| Formula | Space group | Case | Method | Remark | Result |
|---|---|---|---|---|---|
| Al6CoCu2Rh | P3m1, trigonal | - | HSE03 | - | density of states N(E) averaged over approximately E_F ± 0.2 eV 0.253 states/eV per atom |
| V3Mo2Rh | P4/mmm | (110) surface, 4.3 Å film | HSE06 | - | density of states N(E) averaged over approximately E_F ± 0.2 eV 0.788 states/eV per atom |
| CrTa4 | - | thin (100)-oriented layer, ~7 Å thick ({210} of the parent cubic lattice), outermost Ta replaced by V | HSE06 | - | density of states N(E) averaged over approximately E_F ± 0.2 eV 0.693 states/eV per atom; spin polarisation near the Fermi level -23.08 % |
| (11-20)-oriented BaPPd surface | P63/mmc, hexagonal | t_film = 10.4 Å | HISS+SOC | doubtful | density of states N(E) averaged over approximately E_F ± 0.2 eV 0.430 states/eV per atom |
| MoN4Ta3 | P2/m, monoclinic | - | HISS | - | density of states N(E) averaged over approximately E_F ± 0.2 eV 0.284 states/eV per atom |
| Bi2Ti | - | thin (101)-oriented layer, roughly 9 Å in thickness, outermost Bi sites occupied by Sb | PBEsol | - | density of states N(E) averaged over approximately E_F ± 0.2 eV 0.767 states/eV per atom |
| (010)-oriented CuPd3Zn surface | Cmcm, orthorhombic | t_film = 8.3 Å | r²SCAN | - | density of states N(E) averaged over approximately E_F ± 0.2 eV 0.433 states/eV per atom |
| MgPtPdGe | F-43m | - | MS-B86bl | - | density of states N(E) averaged over approximately E_F ± 0.2 eV 0.418 states/eV per atom; mean magnitude of the group velocity on the Fermi surface 6.878 10⁵ m/s |
| As2Bi2Hf3Zr | P3m1, trigonal | - | HISS | - | density of states N(E) averaged over approximately E_F ± 0.2 eV 0.195 states/eV per atom |
| (001)-oriented GeHf surface | Fm-3m, cubic | t_film = 10.7 Å | HSE06 | - | density of states N(E) averaged over approximately E_F ± 0.2 eV 0.185 states/eV per atom |
| Mn2Pt5Zn | - | thin (100)-oriented layer, ~8 Å thick ({110} of the parent cubic lattice), outermost Mn replaced by V | r²SCAN | - | density of states N(E) averaged over approximately E_F ± 0.2 eV 0.547 states/eV per atom; spin polarisation near the Fermi level 27.04 %; largest on-site spin moment 4.166 μ_B |
| VHf2TaC4 | R-3m | (11-20) surface, 7.9 Å film | HLE17 | - | density of states N(E) averaged over approximately E_F ± 0.2 eV 0.291 states/eV per atom |
| AuSn4 | I41/a, tetragonal | - | BEEF-vdW | - | density of states N(E) averaged over approximately E_F ± 0.2 eV 0.503 states/eV per atom |
| Ni3GeSe4 | I-42m | (100) surface, 13.4 Å film | vdW-DF-cx | - | density of states N(E) averaged over approximately E_F ± 0.2 eV 0.743 states/eV per atom |
| (110)-oriented Au2CuTa surface | P4/mmm, tetragonal | t_film = 6.2 Å | PBEsol | - | density of states N(E) averaged over approximately E_F ± 0.2 eV 0.567 states/eV per atom |
| (101)-oriented Hf4NbZn5 surface | P4/mmm, tetragonal | t_film = 13.0 Å | HSE06 | - | density of states N(E) averaged over approximately E_F ± 0.2 eV 0.525 states/eV per atom |
| (100)-oriented BaIrNiSi2 surface | I-4m2, tetragonal | t_film = 6.0 Å | PBEsol | - | density of states N(E) averaged over approximately E_F ± 0.2 eV 0.578 states/eV per atom |
| (001)-oriented Hf4N4Sc surface | I4/m, tetragonal | t_film = 4.5 Å | HSE06 | - | density of states N(E) averaged over approximately E_F ± 0.2 eV 0.330 states/eV per atom |
| (010)-oriented FeGeTa surface | Pnma, orthorhombic | t_film = 5.7 Å | r²SCAN | - | density of states N(E) averaged over approximately E_F ± 0.2 eV 0.649 states/eV per atom |
| (111)-oriented H2Ta surface | Fm-3m, cubic | t_film = 10.4 Å | PBEsol | - | density of states N(E) averaged over approximately E_F ± 0.2 eV 0.448 states/eV per atom |
| (001)-oriented As4PdPt surface | P21/c, monoclinic | t_film = 9.0 Å | optB88-vdW | - | density of states N(E) averaged over approximately E_F ± 0.2 eV 0.487 states/eV per atom |
| NbRu2V | P4/mmm, tetragonal | - | HISS | - | density of states N(E) averaged over approximately E_F ± 0.2 eV 0.597 states/eV per atom; mean magnitude of the group velocity on the Fermi surface 5.081 10⁵ m/s |
| (110)-oriented Al5Rh4Ta surface | P4/mmm, tetragonal | t_film = 4.2 Å | HSE06 | doubtful | density of states N(E) averaged over approximately E_F ± 0.2 eV 0.435 states/eV per atom |
| (001)-oriented Ni4P2Sr surface | P42/mnm, tetragonal | t_film = 8.7 Å | vdW-DF-cx | - | density of states N(E) averaged over approximately E_F ± 0.2 eV 0.915 states/eV per atom |
| (110)-oriented MgRhZnZr surface | F-43m, cubic | t_film = 9.1 Å | WC | - | density of states N(E) averaged over approximately E_F ± 0.2 eV 0.787 states/eV per atom |
| SrMg4 | I4/m | (110) surface, 20.3 Å film | PBEsol | - | density of states N(E) averaged over approximately E_F ± 0.2 eV 0.659 states/eV per atom |
| CrHfP | - | thin (001)-oriented layer, roughly 8 Å in thickness, outermost Hf sites occupied by Zr | HISS | - | density of states N(E) averaged over approximately E_F ± 0.2 eV 0.195 states/eV per atom |
| (100)-oriented Ag2CuSe4Sn surface | I-4, tetragonal | t_film = 8.8 Å | GAM | - | density of states N(E) averaged over approximately E_F ± 0.2 eV 0.562 states/eV per atom |
| (100)-oriented MgMo2Si2 surface | P4/mbm, tetragonal | t_film = 9.9 Å | r²SCAN | - | density of states N(E) averaged over approximately E_F ± 0.2 eV 0.705 states/eV per atom |
| YNb2B6 | P6/mmm | (10-10) surface, 18.8 Å film | HSE06 | - | density of states N(E) averaged over approximately E_F ± 0.2 eV 0.182 states/eV per atom |
| VMnRuCo | F-43m | (110) surface, 8.2 Å film | r²SCAN | doubtful | density of states N(E) averaged over approximately E_F ± 0.2 eV 0.670 states/eV per atom; spin polarisation near the Fermi level -22.41 %; largest on-site spin moment 3.988 μ_B |
| Pd5In2Ge | Pbam | (100) surface, 8.4 Å film | r²SCAN | - | density of states N(E) averaged over approximately E_F ± 0.2 eV 0.369 states/eV per atom |